[r²SCAN] BaCuMgSe3 (Cmcm, orthorhombic): volume = 24 Å³ per atom
[r²SCAN] CaSn (Cmcm): volume = 30 Å³ per atom
[r²SCAN] ordered ScGe0.5Si0.5 (P21/m, monoclinic): volume = 19 Å³ per atom
[r²SCAN] Ba20Ga5Rh7O44 (Pm): volume = 16 Å³ per atom